Simulation summary

With MACE-MPA-0 (machine-learned potential), we obtain for HfTi2Ga4 (Immm) a Hill shear modulus of 57.45 GPa, a Young's modulus E in the Hill approximation of 149.1 GPa, an isotropic Poisson ratio (VRH) of 0.297, a polycrystalline longitudinal elastic wave velocity v<sub>l</sub> of 5.025 km s⁻¹, a polycrystalline transverse sound velocity of 2.699 km s⁻¹ and a Debye temperature from elastic constants of 351.4 K.
Calculations on Sr<sub>2</sub>LuRuO<sub>6</sub> (#123) with SevenNet-0 (machine-learned potential) (remark: not the ground state) yield a Hill shear modulus of 48.66 GPa, a Young's modulus E in the Hill approximation of 129.6 GPa, an elastic stiffness constant C<sub>11</sub> of 233.4 GPa, an elastic stiffness constant C<sub>12</sub> of 70.74 GPa, an elastic stiffness constant C<sub>13</sub> of 71.22 GPa and an elastic stiffness constant C<sub>33</sub> of 267.0 GPa.
Calculations on NdMnOTe<sub>2</sub> (#12) with PET-OMat-S (machine-learned potential) yield a Hill shear modulus of 26.59 GPa, a Young's modulus E in the Hill approximation of 69.92 GPa, an isotropic Poisson ratio (VRH) of 0.315, a polycrystalline longitudinal elastic wave velocity v<sub>l</sub> of 3.806 km s⁻¹, a polycrystalline transverse sound velocity of 1.978 km s⁻¹ and a Debye temperature from elastic constants of 231.8 K.
With PET-OMAD-S (machine-learned potential), we obtain for BaSrHgSi (#216) a Hill shear modulus of 20.84 GPa, a Young's modulus E in the Hill approximation of 51.98 GPa, an elastic stiffness constant C<sub>11</sub> of 60.81 GPa, an elastic stiffness constant C<sub>12</sub> of 20.92 GPa, an elastic stiffness constant C<sub>44</sub> of 21.46 GPa and an isotropic Poisson ratio (VRH) of 0.247.
Calculations on SrInVF<sub>6</sub> (#149) with SevenNet-l3i5 (machine-learned potential) yield a Hill shear modulus of 6.69 GPa, a Young's modulus E in the Hill approximation of 18.28 GPa, an elastic stiffness constant C<sub>11</sub> of 46.09 GPa, an elastic stiffness constant C<sub>12</sub> of 37.15 GPa, an elastic stiffness constant C<sub>13</sub> of 12.91 GPa and an elastic stiffness constant C<sub>33</sub> of 21.03 GPa.
Calculations on HfSSe (#3) with r²SCAN+D3(BJ) yield a Hill shear modulus of 10.18 GPa, a Young's modulus E in the Hill approximation of 26.27 GPa and an isotropic Poisson ratio (VRH) of 0.291.
Calculations on NiAu<sub>2</sub>CuSn<sub>2</sub> (#71) with PET-OMat-S (machine-learned potential) yield a Hill shear modulus of 26.94 GPa, a Young's modulus E in the Hill approximation of 73.89 GPa, an isotropic Poisson ratio (VRH) of 0.371, a polycrystalline longitudinal elastic wave velocity v<sub>l</sub> of 3.391 km s⁻¹, a polycrystalline transverse sound velocity of 1.535 km s⁻¹ and a Debye temperature from elastic constants of 195.8 K.
With PET-OMat-S (machine-learned potential), we obtain for SrSiVSbO<sub>8</sub> (#143) a Hill shear modulus of 26.57 GPa, a Young's modulus E in the Hill approximation of 66.50 GPa, an elastic stiffness constant C<sub>11</sub> of 77.75 GPa, an elastic stiffness constant C<sub>12</sub> of 20.75 GPa, an elastic stiffness constant C<sub>13</sub> of 34.17 GPa and an elastic stiffness constant C<sub>33</sub> of 67.30 GPa.
Calculations on Pd<sub>5</sub>PbSb (#123) with PET-OMAD-S (machine-learned potential) yield a Hill shear modulus of 39.80 GPa, a Young's modulus E in the Hill approximation of 109.1 GPa, an elastic stiffness constant C<sub>11</sub> of 174.3 GPa, an elastic stiffness constant C<sub>12</sub> of 117.4 GPa, an elastic stiffness constant C<sub>13</sub> of 126.7 GPa and an elastic stiffness constant C<sub>33</sub> of 175.3 GPa.
Calculations on NaIn<sub>3</sub>As<sub>2</sub>Se<sub>2</sub> (#115) with PBEsol yield a Hill shear modulus of 12.23 GPa, a Young's modulus E in the Hill approximation of 33.28 GPa, an elastic stiffness constant C<sub>11</sub> of 74.33 GPa, an elastic stiffness constant C<sub>12</sub> of 16.52 GPa and an elastic stiffness constant C<sub>13</sub> of 30.34 GPa.
Calculations on 1T-TiS<sub>2</sub> with vdW-DF2 yield a Hill shear modulus of 21.89 GPa, a Young's modulus E in the Hill approximation of 54.59 GPa, an elastic stiffness constant C<sub>11</sub> of 128.2 GPa, an elastic stiffness constant C<sub>12</sub> of 27.86 GPa and an elastic stiffness constant C<sub>13</sub> of 10.07 GPa.
With PBEsol, we obtain for MgAc<sub>2</sub>O<sub>4</sub> (#139) a Hill shear modulus of 79.89 GPa, a Young's modulus E in the Hill approximation of 201.9 GPa, an elastic stiffness constant C<sub>11</sub> of 259.2 GPa, an elastic stiffness constant C<sub>12</sub> of 63.83 GPa and an elastic stiffness constant C<sub>13</sub> of 96.27 GPa.
With rVV10, we obtain for C<sub>12</sub>H<sub>18</sub>Cd<sub>2</sub>Cl<sub>4</sub>N<sub>6</sub>Te<sub>2</sub> (#2) a Hill shear modulus of 4.92 GPa, a Young's modulus E in the Hill approximation of 13.26 GPa and an isotropic Poisson ratio (VRH) of 0.347.
With PET-MAD-S 1.6 (machine-learned potential), we obtain for ScPd6Sn2 (P-62m) a Hill shear modulus of 38.12 GPa, a Young's modulus E in the Hill approximation of 103.7 GPa, an elastic stiffness constant C<sub>11</sub> of 194.7 GPa, an elastic stiffness constant C<sub>12</sub> of 115.3 GPa, an elastic stiffness constant C<sub>13</sub> of 99.19 GPa and an elastic stiffness constant C<sub>33</sub> of 130.7 GPa.
With MACE-MPA-0 (machine-learned potential), we obtain for CaTa2O6 (P4/mmm) (on the lattice of SrTa2O6) a Hill shear modulus of 85.85 GPa, a Young's modulus E in the Hill approximation of 221.7 GPa, an elastic stiffness constant C<sub>11</sub> of 355.2 GPa, an elastic stiffness constant C<sub>12</sub> of 63.33 GPa, an elastic stiffness constant C<sub>13</sub> of 97.84 GPa and an elastic stiffness constant C<sub>33</sub> of 364.1 GPa.
Calculations on TaCo (#123) with SevenNet-l3i5 (machine-learned potential) (remark: doubtful: it relaxed to a cell whose proportions differ from the given one's by over 8%) yield a Hill shear modulus of 27.70 GPa, a Young's modulus E in the Hill approximation of 79.81 GPa, an elastic stiffness constant C<sub>11</sub> of 230.9 GPa, an elastic stiffness constant C<sub>12</sub> of 222.0 GPa, an elastic stiffness constant C<sub>13</sub> of 202.9 GPa and an elastic stiffness constant C<sub>33</sub> of 312.1 GPa.
Calculations on Zr<sub>4</sub>Ti<sub>4</sub>CdAg<sub>3</sub> (#107) with SevenNet-l3i5 (machine-learned potential) yield a Hill shear modulus of 28.47 GPa, a Young's modulus E in the Hill approximation of 78.26 GPa, an elastic stiffness constant C<sub>11</sub> of 136.1 GPa, an elastic stiffness constant C<sub>12</sub> of 69.81 GPa, an elastic stiffness constant C<sub>13</sub> of 96.05 GPa and an elastic stiffness constant C<sub>33</sub> of 156.0 GPa.
Calculations on CdSnSTe (#10) with PET-OMAD-S (machine-learned potential) yield a Hill shear modulus of 27.43 GPa, a Young's modulus E in the Hill approximation of 70.33 GPa, an isotropic Poisson ratio (VRH) of 0.282, a polycrystalline longitudinal elastic wave velocity v<sub>l</sub> of 3.731 km s⁻¹, a polycrystalline transverse sound velocity of 2.055 km s⁻¹ and a Debye temperature from elastic constants of 233.3 K.
Calculations on ZnInPTe (R3m) (on the lattice of ZnInPSe) with PBEsol yield a Hill shear modulus of 24.81 GPa, a Young's modulus E in the Hill approximation of 68.19 GPa, an elastic stiffness constant C<sub>11</sub> of 135.3 GPa, an elastic stiffness constant C<sub>12</sub> of 73.63 GPa and an elastic stiffness constant C<sub>13</sub> of 64.34 GPa.
With PET-OMat-S (machine-learned potential), we obtain for TiVPd<sub>10</sub> (#12) a Hill shear modulus of 67.11 GPa, a Young's modulus E in the Hill approximation of 177.5 GPa, an isotropic Poisson ratio (VRH) of 0.323, a polycrystalline longitudinal elastic wave velocity v<sub>l</sub> of 4.893 km s⁻¹, a polycrystalline transverse sound velocity of 2.504 km s⁻¹ and a Debye temperature from elastic constants of 338.3 K.
With PBEsol, we obtain for ZnPb4S3Se2 (I4/mmm) a Hill shear modulus of 15.52 GPa, a Young's modulus E in the Hill approximation of 41.42 GPa, an elastic stiffness constant C<sub>11</sub> of 79.54 GPa, an elastic stiffness constant C<sub>12</sub> of 44.08 GPa and an elastic stiffness constant C<sub>13</sub> of 9.36 GPa.
With PBEsol, we obtain for ScAg2InS4 (P2/m) a Hill shear modulus of 10.57 GPa, a Young's modulus E in the Hill approximation of 29.63 GPa, a median optical transition energy E<sub>med</sub> of 4.529 eV, an isotropic Poisson ratio (VRH) of 0.402 and a polycrystalline longitudinal elastic wave velocity v<sub>l</sub> of 3.761 km s⁻¹.
With MACE-MPA-0 (machine-learned potential), we obtain for Eu<sub>2</sub>Au<sub>4</sub>GaGe<sub>3</sub> (#115) a Hill shear modulus of 20.95 GPa, a Young's modulus E in the Hill approximation of 57.64 GPa, an elastic stiffness constant C<sub>11</sub> of 107.3 GPa, an elastic stiffness constant C<sub>12</sub> of 49.67 GPa, an elastic stiffness constant C<sub>13</sub> of 69.90 GPa and an elastic stiffness constant C<sub>33</sub> of 106.7 GPa.
Calculations on Mg<sub>3</sub>Hg<sub>2</sub>Se<sub>5</sub> (#119) with PET-MAD-S 1.6 (machine-learned potential) yield a Hill shear modulus of 16.08 GPa, a Young's modulus E in the Hill approximation of 43.30 GPa, an elastic stiffness constant C<sub>11</sub> of 72.21 GPa, an elastic stiffness constant C<sub>12</sub> of 27.82 GPa, an elastic stiffness constant C<sub>13</sub> of 41.32 GPa and an elastic stiffness constant C<sub>33</sub> of 57.66 GPa.